First-principles data

## rhombohedral BaAlBO4 (R3)
hybrid DFT (HSE06) results
ion-clamped dielectric constant: 2.78
lowest optical phonon frequency at Γ: 64 cm-1
highest optical phonon frequency for q → 0 including the nonanalytic term: 1073 cm-1